HSE06 gives F7KMn2 (Cmmm) (remark: doubtful) a calculated band gap of 2.59 eV. evGW0@PBEsol gives Li2MgI4 (Cmmm) a calculated band gap of 5.15 eV. HSE12s predicts that MnCo3 (P-6m2) (on the lattice of WCo3) has a calculated band gap of 0.00 eV. r²SCANh gives Hg3STe2 (P1) a calculated band gap of 1.90 eV. r²SCAN50 gives stannite Cu2HgSiTe4 (I-42m) (+1% uniaxial strain along [100]) a calculated band gap of 2.94 eV. sX-LDA predicts that Fr2LiNaSe2 (P-4m2) has a calculated band gap of 2.18 eV. TASK predicts that SrAg2Se2 (C2/c) has a calculated band gap of 1.82 eV. HSE06 gives MoO8SrTl2W (R3m) a calculated band gap of 4.91 eV. LAK predicts that Au4Ca3Sr (P3m1) has a calculated band gap of 0.00 eV. GW (G0W0 from r²SCAN) predicts that BeCdO4Sn (I-4) has a calculated band gap of 3.56 eV. PBE0 gives Br2O6Sr (C2/c) a calculated band gap of 6.77 eV. PBEsol gives AgBiNi3Sb2 (Cm) (under uniaxial strain of -1.5% in the [001] direction) a calculated band gap of 0.00 eV.